Calculated properties

| compound | functional | remark | result |
|---|---|---|---|
| cubic HfN(100) with a tetragonal Ti5Te4(110) overlayer | r2SCAN+rVV10 | - | work of interfacial separation 1.18 J/m2; smallest cross-interface atomic separation 2.25 angstrom; contact potential difference Φ(Ti5Te4) − Φ(HfN) 1.53 eV |
| P4/nmm BiOF(001) on R-3c Al2O3(11-23) | r2SCAN+rVV10 | - | work of interfacial separation 1.25 J/m2; smallest cross-interface atomic separation 1.75 angstrom; dipole potential step across the interface -0.604 eV |
| cubic Ti2C(100) with a fcc Al(100) overlayer | r2SCAN+rVV10 | - | work of interfacial separation 2.85 J/m2; smallest cross-interface atomic separation 2.04 angstrom; contact potential difference Φ(Al) − Φ(Ti2C) 0.542 eV |
| cubic TiN(100)/rock-salt NaI(100) Schottky contact, lattice match 2 | r2SCAN+rVV10 with HSE06 band edges | this method failed a lab check: a barrier's change between two metals on one substrate | electron injection barrier 1.02 eV; hole injection barrier 3.45 eV |